Calculated properties

| crystal | system | method | remark | result |
|---|---|---|---|---|
| hydroxylated monoclinic HfO2(-111), with 2.3 terminal OH, 2.3 bridging OH and 2.3 H2O per nm² | C atom (in C9H21O3Ti; bonded to H, O and 2 C; one of 3 alike) of the adsorbed product of the step O-H* + Ti(OiPr)4 → O-Ti(OiPr)3* + iPrOH, coverage 0.76 per nm² | r2SCAN ΔSCF on r2SCAN+rVV10 geometries | not checked against measurements; the product may have lower forms | core-level C 1s binding-energy shift (relative to C bonded to H, O and 2 C in gaseous Ti(OiPr)4) -0.70 eV; initial-state part of the C 1s shift (relative to C bonded to H, O and 2 C in gaseous Ti(OiPr)4) 0.30 eV; final-state (screening) part of the C 1s shift (relative to C bonded to H, O and 2 C in gaseous Ti(OiPr)4) -1.00 eV |
| ZrO₂(001) (monoclinic, hydroxylated, bridging OH at 7.5 nm⁻²) | C atom (in CH3AlCl; bonded to 3 H and Al) of the adsorbed product of the step O-H* + AlMe2Cl → O-AlMeCl* + CH4, coverage 0.93 per nm² | PBEsol ΔSCF on r2SCAN+rVV10 geometries | not checked against measurements; the product may have lower forms | C 1s core-electron binding energy shift (ΔCEBE) relative to C attached to 3 H and Al in an isolated (CH3)2AlCl molecule -1.94 eV |
| low-cristobalite SiO₂ (101) facet terminated by single silanols at 4.9/nm² | C atom (in CHFeO2; bonded to H and 2 O) of the adsorbed product of the step O-Fe(C5H5)* + HCOOH → O-Fe(O2CH)* + CpH (earlier: FeCp2 binds at O-H and loses Cp as CpH), coverage 0.61 per nm² | HSE06 ΔSCF on r2SCAN+rVV10 geometries | not checked against measurements; the product may have lower forms; less sure, as electrons probably drifted into a level that the hole pulls down | ΔEb(C 1s) relative to the C site with bonds to H and 2 O in an isolated HCOOH molecule -1.19 eV |
| clean (110) surface of molybdenum | C atom (bonded to H and 2 C, and to Mo of the surface; C-C 1.43 to 1.45 Å, C-surface Mo 2.58 Å; one of 2 alike) of intact adsorbed benzotriazole, coverage 0.89 per nm² | PBEsol ΔSCF on r2SCAN+rVV10 geometries | not checked against measurements | core-level C 1s binding-energy shift (relative to C bonded to H and 2 C in gaseous benzotriazole, a mean over 2 such atoms, after adding the adsorbate-free surface's work function) -1.19 eV |
| amorphous Si₃N₄ surface with 4.3 NH₂ and 4.3 NH groups per nm² | C atom (in C5HF6O2, which has no bond to the surface; bonded to O and 2 C; one of 2 alike) of reacted hexafluoroacetylacetone (enol) (split into C5HF6O2 (with no bond to the surface) and H (on N)), coverage 0.86 per nm² | r2SCAN ΔSCF on r2SCAN+rVV10 geometries | not checked against measurements; one small patch, and a learned potential made the glass; the surface is metastable, as it has a lower form; other products may be lower; less sure, as electrons probably drifted into a level that the hole pulls down | core-level C 1s binding-energy shift (relative to C bonded to O and 2 C in gaseous Hhfac, a mean over 2 such atoms) -3.21 eV; final-state (screening) part of the C 1s shift (relative to C bonded to O and 2 C in gaseous Hhfac, a mean over 2 such atoms) -1.07 eV |
| Al₂O₃(0001) (α phase, clean surface) | C atom (bonded to 3 H and O; one of 4 alike) of intact adsorbed Ti(OMe)4, coverage 0.73 per nm² | HSE06 ΔSCF on r2SCAN+rVV10 geometries | not checked against measurements | core-level C 1s binding-energy shift (relative to C bonded to 3 H and O in gaseous Ti(OMe)4) -0.22 eV |
| Si(111), with one H on each top Si atom | C atom (in C9H24HfN3; bonded to 3 H and N; one of 3 alike) of the adsorbed product of the step Si-H* + Hf(NEtMe)4 → Si-Hf(NEtMe)3* + HNEtMe, coverage 0.87 per nm² | r2SCAN ΔSCF on r2SCAN+rVV10 geometries | not checked against measurements; the product may have lower forms | C 1s CLS referenced to C bonded to 3 H and N in free Hf(NMeEt)4, average of 4 like atoms -0.14 eV; C 1s ΔEi, initial-state part, relative to C bonded to 3 H and N in gaseous Hf(NEtMe)4, averaged over 4 such atoms 1.10 eV; ΔEFS(C 1s) vs. ⟨C(3 H, N)⟩ over 4 atoms in Hf(NEtMe)4(g) -1.24 eV |
| clean (0001) surface of ruthenium | C atom (bonded to H, 2 C and Hf, and to Ru of the surface) of intact adsorbed HfCp2Cl2, coverage 0.99 per nm² | PBEsol ΔSCF on r2SCAN+rVV10 geometries | not checked against measurements; partly dissociated, with a bond stretched by over 18% | core-level C 1s binding-energy shift (relative to C bonded to H, 2 C and Hf in gaseous HfCp2Cl2, after adding the adsorbate-free surface's work function) -0.95 eV |
| bare a-InGaZnO₄ surface | C atom (in C2H6N; bonded to 3 H and N; C-N 1.45 Å; one of 2 alike) of the adsorbed product of the step Hf(NMe2)3* → Hf(NMe2)2* + NMe2* (earlier: Hf(NMe2)4 dissociates at its bond to NMe2), coverage 0.86 per nm² | r2SCAN ΔSCF on r2SCAN+rVV10 geometries | not checked against measurements; one small patch, and a learned potential made the glass; the product may have lower forms | core-level shift of C 1s, referenced to C bonded to 3 H and N in isolated Hf(NMe2)4, mean of 8 such atoms 0.03 eV; initial-state C 1s chemical shift relative to C bonded to 3 H and N in gaseous Hf(NMe2)4, averaged over 8 such sites 0.93 eV; screening (final-state) component of the C 1s XPS shift relative to the 8-atom average for C bonded to 3 H and N in free Hf[N(CH3)2]4 molecules -0.90 eV |
| clean 4H-SiC(112̄0) surface | C atom (in C2H5O; bonded to 2 H, O and C) of reacted EtOH (split into C2H5O (on Si) and H (on C)), coverage 0.93 per nm² | r2SCAN ΔSCF on r2SCAN+rVV10 geometries | not checked against measurements; other products may be lower | C 1s CLS relative to the free EtOH molecule, C bound to 2 H, O and C -1.23 eV; initial-state part of the C 1s shift (relative to C bonded to 2 H, O and C in gaseous EtOH) 0.58 eV; final-state (screening) part of the C 1s shift (relative to C bonded to 2 H, O and C in gaseous EtOH) -1.81 eV |
| 4H-SiC(112̄0) surface covered with nitrided SiO₂ | C atom (bonded to 1 C at 1.58 Å and 3 Si at 1.91 to 1.93 Å; bonded to the added C; 2.1 Å into the 4H-SiC from the interface) at C on Si's site (charge 0; 0.9 Å into the 4H-SiC from the interface) in a stack | r2SCAN ΔSCF on HSE06 geometries | atoms' shifts narrowly missed their lab check; one small model of the interface | ΔBE(C 1s) vs. the interior average of defect-free 4H-SiC 0.61 eV |
| clean (111) surface of platinum | C atom (in C2H5; bonded to 2 H and C, and to Pt of the surface; one of 2 alike) of reacted GaEt3 (split into C2H5Ga (on Pt) and 2 × C2H5 (on Pt)), coverage 0.94 per nm² | r2SCAN ΔSCF on r2SCAN+rVV10 geometries | not checked against measurements; other products may be lower | core-level C 1s binding-energy shift (relative to C bonded to 2 H, C and Ga in gaseous GaEt3, after adding the adsorbate-free surface's work function) -0.43 eV; initial-state part of the C 1s shift (relative to C bonded to 2 H, C and Ga in gaseous GaEt3, after adding the adsorbate-free surface's work function) 2.23 eV; final-state (screening) part of the C 1s shift (relative to C bonded to 2 H, C and Ga in gaseous GaEt3, after adding the adsorbate-free surface's work function) -2.66 eV |
| bare Cu(100) | C atom (bonded to H, 2 C and Ru, and to Cu of the surface) of intact adsorbed Ru(EtCp)2, coverage 0.99 per nm² | RPBE ΔSCF on r2SCAN+rVV10 geometries | not checked against measurements; partly dissociated, with a bond stretched by over 18% | carbon 1s core-electron binding energy plus the adsorbate-free surface's work function, relative to C bonded to H, 2 C and Ru in gas-phase bis(ethylcyclopentadienyl)ruthenium(II) (1.43, 1.43 and 2.18 Å from its heavy neighbours) -1.03 eV |
| monoclinic HfO₂(001) sandwiched between Ti₃AlC(001) electrodes | C atom (bonded to 5 Ti at 2.02 to 2.12 Å and 1 La at 2.60 Å; bonded to the added La; 2.1 Å into the electrode from the electrode's outer plane) at La on Ti's site (0.5 Å outside the electrode's outer plane) in a stack | LAK ΔSCF on r2SCAN geometries | atoms' shifts narrowly missed their lab check; one small model of the interface; atoms move off their sites; the stack's own moments are left out | C 1s binding energy shift with respect to the same atom without the defect -0.19 eV |
| hydroxylated anatase TiO2(001), with 4.7 terminal OH per nm² | C atom (bonded to 3 H and N; one of 4 alike) of intact adsorbed SiMe2(NMe2)2, coverage 0.78 per nm² | HSE06 ΔSCF on r2SCAN+rVV10 geometries | not checked against measurements; the real surface's full reconstruction is left out; at best metastable, as a reacted form is lower | C 1s BE shift referenced to C attached to 3 H and one N in BDMADMS vapor -0.48 eV |
| Ir(111) with a quarter monolayer of O adsorbed at fcc hollows in a (2×2) pattern | C atom (in C3CoNO4; bonded to O, and to O and Ir of the surface) of reacted Co(CO)3(NO) (split into C2CoNO3 (on Ir) and CO (on Ir and O)), coverage 0.98 per nm² | RPBE ΔSCF on r2SCAN+rVV10 geometries | not checked against measurements; other products may be lower | C 1s BE shift (adsorbate-free surface WF added, ref. C bound to O and Co in Co(CO)₃(NO) gas) -1.61 eV |